Calculated properties

[DFT (PBEsol)] HfNb2 [P-62m]: formation energy from the elements = 0.26 eV atom⁻¹
[r2SCAN+rVV10] ZrSn2S5Se [Cm]: formation energy from the elements = -0.94 eV atom⁻¹
[SOGGA] ordered Sr0.75Ca0.25Br2 [I4/mmm]: formation energy from the elements = -2.20 eV atom⁻¹
[TM] SrCa2Tl2As4 [C2/m] (remark: doubtful: it includes the strain energy of another functional's geometry): formation energy from the elements = -0.62 eV atom⁻¹